Simulation summary

LaLuS2 (P4/mmm) | DFT-r2SCAN | crystallographic density Dx: 6.935 g/cc | mean nearest-neighbour distance: 2.823 Å | a: 4.004 Å | c-axis length: 5.646 Å | mean distance between the lutetium site and the 6 closest atoms: 2.828 Å
Hg4SSe2Te (P4/mmm) | DFT-r2SCAN | crystallographic density Dx: 9.469 g/cc | mean nearest-neighbour distance: 2.740 Å | a: 4.126 Å | c-axis length: 11.54 Å | mean distance between the mercury site and the 6 closest atoms: 2.906 Å
IrSi2 (Pnnm) | DFT-r2SCAN | crystallographic density Dx: 8.832 g/cc | mean nearest-neighbour distance: 2.411 Å | a: 5.711 Å | lattice parameter b: 5.794 Å | c-axis length: 2.823 Å | Si–neighbour distance averaged over the 6 closest atoms: 2.557 Å
HfAu2Cu (P4/mmm) | DFT-r2SCAN | crystallographic density Dx: 15.71 g/cc | mean nearest-neighbour distance: 2.748 Å | a: 3.180 Å | c-axis length: 6.649 Å | mean distance between the hafnium site and the 12 closest atoms: 2.995 Å
NaAuF2 (P21/m) | DFT-PBEsol | crystallographic density Dx: 7.742 g/cc | mean nearest-neighbour distance: 2.232 Å | a: 4.451 Å | lattice parameter b: 3.202 Å | c-axis length: 8.041 Å | β (conventional cell): 105.0 °
MgSnSeO6 (P312) | DFT-r2SCAN | crystallographic density Dx: 5.319 g/cc | mean nearest-neighbour distance: 1.879 Å | a: 5.032 Å | c-axis length: 4.526 Å | mean distance between the magnesium site and the 6 closest atoms: 2.176 Å
MgW2Si2 (P4/mbm) | DFT-PBEsol | crystallographic density Dx: 10.30 g/cc | mean nearest-neighbour distance: 2.511 Å | a: 6.624 Å | c-axis length: 3.294 Å | mean distance between the tungsten site and the 6 closest atoms: 2.553 Å
Ag2TaNb5O16 (P1) | DFT-r2SCAN | crystallographic density Dx: 6.160 g/cc | mean nearest-neighbour distance: 1.915 Å | a: 5.187 Å | lattice parameter b: 7.663 Å | c-axis length: 7.740 Å | mean distance between the silver site and the 6 closest atoms: 2.447 Å
Y3CuZn2 (P4/mmm) | DFT-r2SCAN | crystallographic density Dx: 5.797 g/cc | mean nearest-neighbour distance: 3.041 Å | a: 3.518 Å | c-axis length: 10.67 Å | mean distance between the copper site and the 8 closest atoms: 3.021 Å
MgPtPdSn (F-43m) | DFT-r2SCAN | crystallographic density Dx: 11.03 g/cc | mean nearest-neighbour distance: 2.791 Å | a: 6.445 Å | mean distance between the tin site and the 8 closest atoms: 2.791 Å
La2GeSi (Pmc21) | DFT-r2SCAN | crystallographic density Dx: 5.943 g/cc | mean nearest-neighbour distance: 2.885 Å | a: 4.070 Å | lattice parameter b: 6.099 Å | c-axis length: 8.522 Å | mean distance between the germanium site and the 2 closest atoms: 2.604 Å
Pb2FeWO6 (Fm-3m) | DFT-r2SCAN | crystallographic density Dx: 9.833 g/cc | mean nearest-neighbour distance: 2.124 Å | a: 7.972 Å | mean distance between the lead site and the 12 closest atoms: 2.819 Å [observed: a = 8.05 Å]
Ag3VTe4 (P-43m), -2% biaxial strain in the (110) plane | DFT-HSE06 | crystallographic density Dx: 5.480 g/cc | mean nearest-neighbour distance: 2.633 Å | minimum distance from Ag to its nearest neighbors: 2.721 Å | longest Ag–neighbour distance in the first coordination sphere: 2.737 Å | lattice strain perpendicular to the (110) planes: 1.905 %
Zn2Al (Fm-3m) | DFT-r2SCAN | crystallographic density Dx: 4.947 g/cc | mean nearest-neighbour distance: 2.581 Å | a: 5.961 Å | mean distance between the zinc site and the 4 closest atoms: 2.581 Å
BaZnGa (Imm2) | DFT-r2SCAN | crystallographic density Dx: 5.734 g/cc | mean nearest-neighbour distance: 2.946 Å | a: 4.815 Å | lattice parameter b: 8.172 Å | c-axis length: 8.021 Å | average Ba-site bond length (first coordination sphere): 3.555 Å
Cs2KLuCl6 (Fm-3m) | DFT-r2SCAN | crystallographic density Dx: 3.375 g/cc | mean nearest-neighbour distance: 2.884 Å | a: 11.09 Å | mean distance between the lutetium site and the 6 closest atoms: 2.574 Å [observed: a = 11.027 Å (elpasolite (cubic K2NaAlF6 type), powder X-ray diffraction)]